Computed values

compound & symmetry & case & theory & remark & result & expt. \\
\hline
beta-Nb2N & P-31m & (10-10) surface, 9.1 Å film & revPBE & - & E$_{vac}$ − E$_F$ 3.19 eV & - \\
CoPtSi$_2$ & P2$_1$ & (001) face, film 14.1 angstroms in thickness & GGA-PBE & - & N(E) within ~0.2 eV of E$_F$ 0.342 states/eV per atom & - \\
In2Te3 & R-3m & sheet, 1 layer & vdW-DF-cx & - & energy of cleavage 0.43 J/m2 & - \\
B2 CdSr & - & - & r²SCAN & - & N(E) within ~0.4 eV of E$_F$ 0.701 states/eV per atom & - \\
CN$_2$NbW$_2$ & P-6m2 & neutral tungsten monovacancy, 24-atom cell, μ$_i$ = μ$_i$(pure element) & GGA-PBEsol & - & ΔE$_f$ 3.08 eV & - \\
AlGa$_2$P$_2$Sb & - & slab model of the (11-20) surface, about 8 Å thick, orientation given in the ordered crystal's axes, with arsenic in place of the outermost antimony & HSE06@PBE & - & CBM depth below vacuum 3.94 eV & - \\
B$_2$FeNi & Pmn2$_1$ & (010) face, film 15.3 angstroms in thickness & GGA-PBEsol & doubtful & average nearest-neighbor distance 1.946 angstrom; film thickness t from the outermost nuclear positions 14.15 angstrom; shortest nearest-neighbor distance 1.809 angstrom & - \\
SnSi5Ge3C3 & Pm & - & GGA-PBE & doubtful: it includes the strain energy of another functional's geometry & excess enthalpy over a mechanical mixture of Pm SnSi$_5$Ge$_6$ and Pm SnSi$_5$C$_6$ 273.3 meV/atom & - \\
scandium orthotantalate & Cmc2$_1$ & - & MACE-MPA-0 (machine-learned potential) & - & ΔE$_f$ -3.25 eV atom⁻¹ & - \\
LaTaO4 & Cmc21 & (010) surface, 7.3 Å film & HSE06@PBE & - & calculated energy band gap 5.23 eV & - \\
corundum-type diindium trioxide & R-3c & (0001) face, film 4.8 angstroms in thickness & DFT-LDA & - & calculated energy band gap 1.20 eV & bulk In2O3 (corundum (α), R-3c): optical gap 3.7 eV \\
FeNiPt$_2$ & P4/mmm & neutral platinum-on-iron antisite, 32-atom simulation cell & GGA-PBEsol & - & average outward relaxation of the first-neighbor shell around the defect 0.043 angstrom; greatest distance moved by any host atom 0.060 angstrom & - \\
As$_3$Ga$_4$In$_4$P$_5$ & Amm2 & - & revTPSS & doubtful: it includes the strain energy of another functional's geometry & ΔE$_f$ -0.23 eV atom⁻¹ & - \\
SSb$_2$SeTe & Pm & - & PBE+D3(BJ) & - & average distance from Se to its 3 nearest neighbors 2.881 angstrom; average distance from S to its 3 nearest neighbors 2.790 angstrom & - \\
NbSSe & P-6m2 & selenium-site tellurium, 1 out of 8 & DFT-LDA & doubtful & N(E) within ~0.4 eV of E$_F$ 0.723 states/eV per atom & - \\
Ge$_6$S$_3$Se$_5$Sn$_2$ & Pm & ultrathin sheet, 1 ML & rev-vdW-DF2 & - & ΔE$_f$ -0.29 eV atom⁻¹ & - \\
Mo & - & (111) film, about 8 Å thick & GGA-PBEsol & - & N(E) within ~0.2 eV of E$_F$ 0.738 states/eV per atom & - \\
HfS$_2$Se$_2$W & P3m1 & - & rev-vdW-DF2 & - & N(E) within ~0.4 eV of E$_F$ 0.178 states/eV per atom & - \\
InAlPAs & Cc & neutral Al-on-As antisite, 32-atom cell & GGA-PBEsol & doubtful: the moment doesn't fit the electron count, so bands are partly filled on this k-mesh & calculated largest gap near E$_F$ 0.388 eV; calculated electronic gap between occupied and empty levels 0.000 eV & - \\
AsIn$_2$O$_5$ & P-1 & - & HSE & - & calculated energy band gap 2.54 eV & - \\
Pt2Si & I4/mmm & (100) surface, 9.9 Å film & GGA-PBE & - & N(E) within ~0.2 eV of E$_F$ 0.445 states/eV per atom & - \\
wurtzite HgS & P63mc & (10-10) surface, 7.2 Å film & GGA-PBEsol & - & E$_{surf}$ 0.20 J/m2 & - \\
AgMo & P2$_1$/m & - & GGA-PBEsol & - & N(E) within ~0.4 eV of E$_F$ 0.562 states/eV per atom & - \\
AgAu$_5$ & C2/m & - & MACE-MPA-0 (machine-learned potential) & - & ΔE$_f$ -0.02 eV atom⁻¹ & - \\
As$_2$I$_2$MoTa & Cm & ultrathin sheet, 2 layers thick & rev-vdW-DF2 & - & calculated energy band gap 0.00 eV & - \\
ordered Cd$_{0.25}$Zn$_{0.75}$O & P3m1 & zinc-site copper (site 2 of 3), 1 out of 12 & GGA-PBE & - & a 3.350 angstrom; c-axis lattice parameter 11.01 angstrom; average distance from the dopant site to its 4 nearest neighbors 2.020 angstrom; change in average atomic volume -0.172 % & - \\
In3GaAlP5 & R3m & Sb substituting for Ga, 1 in 4 & GGA-PBEsol & - & calculated electronic gap between occupied and empty levels 0.000 eV & - \\
ordered Ge$_{0.7}$Si$_{0.3}$ & Cm & neutral germanium-on-silicon antisite (site 3 of 3), 30-atom simulation cell & HSE06@PBE & - & calculated largest gap near E$_F$ 0.978 eV; calculated electronic gap between occupied and empty levels 0.978 eV & - \\
rock-salt titanium(IV) carbide & Fm-3m & (001) face, film 17.2 angstroms in thickness & GGA-PBE & - & N(E) within ~0.2 eV of E$_F$ 0.142 states/eV per atom & - \\
rock-salt caesium chloride & Fm-3m & (110) face, film 12.2 angstroms in thickness & GGA-PBEsol & - & E$_{surf}$ 0.20 J/m2 & - \\
fluorite-type CoSi2 & Fm-3m & (111) surface, 12.4 Å film & GGA-PBE & - & E$_{surf}$ 1.44 J/m2 & - \\
PbSe$_5$Sn$_4$ & I4/mmm & (100) face, film 8.5 angstroms in thickness & r²SCAN+rVV10 & - & CBM depth below vacuum 3.69 eV & - \\